Simulation summary

Task: estimate the G0W0@ωB97X-D3(BJ)//ωB97X-D3(BJ) result for gaseous BCl2(OiPr) (name: dichloro(isopropoxy)borane) (remark: not checked against measurements).
Answer: IE of occupied level 16, numbered from the top with degenerate levels merged 20.5 eV, IE of occupied level 17, numbered from the top with degenerate levels merged 23.0 eV, IE of occupied level 18, numbered from the top with degenerate levels merged 25.4 eV, IE of occupied level 19, numbered from the top with degenerate levels merged 25.4 eV, IE of occupied level 20, numbered from the top with degenerate levels merged 26.1 eV and IE of occupied level 21, numbered from the top with degenerate levels merged 32.5 eV